Calculated properties

formula  space group  system  theory  remark  result
tetragonal zirconium tin selenide ZrSnSe4  P-4m2  -  DFT-PBEsol  -  cell volume per atom 24.5 Å³/atom
WN  P63/mmc  -  SCAN  -  D(E) averaged from about 0.2 eV below to about 0.2 eV above EF 0.374 states/eV per atom
cubic magnesium chromium oxide MgCr4O8  F-43m  spins ferromagnetic  DFT-PBEsol  doubtful: it includes the strain energy of another functional's geometry  heat of formation -2.11 eV/atom
trigonal LaAgOSe  P3m1  -  DFT-PBEsol  without LO-TO splitting  top zone-centre optical mode 297 cm-1
monoclinic GeSi2N4  Pm  at 20 GPa  DFT-PBE  -  a-axis lattice constant 7.538 Å; lattice parameter b 2.915 Å; lattice parameter c 7.626 Å; mass per unit volume 4.215 g/cc; mean nearest-neighbour (NN) spacing 1.722 Å; minimum first-shell distance around Si 1.694 Å
rhombohedral tantalum tungsten carbide Ta3W2C5  R-3m  -  r2SCAN+rVV10  -  D(E) averaged from about 0.2 eV below to about 0.2 eV above EF 0.312 states/eV per atom
monoclinic indium silver oxide In3Ag5O4  C2/m  -  SevenNet-0 (machine-learned potential)  without LO-TO splitting  top zone-centre optical mode 471 cm-1
cubic lithium vanadium niobium oxide Li2VNbO6  Fm-3m  -  rSCAN  -  cell volume per atom 11.2 Å³/atom